Crystal & System & Theory & Remark & Harmonic wavenumber [cm-1] & Harmonic wavenumber with D in place of H [cm-1] \\
\hline
α-cristobalite SiO$_2$(101) slab bearing 4.9 single silanols (≡Si-OH) per square nanometer of surface & band of the scissor of NH2 bonded to Mo (one mode per cell) at the reacting site after the step O-MoOCl3* + NH3 → O-MoOCl2(NH2)* + HCl (earlier: MoOCl4 binds at O-H and loses Cl as HCl), cell area 1.6 nm² & r2SCAN+rVV10 & such values missed their lab check in r2SCAN+rVV10; the product may have lower forms & 1524 & 1140 \\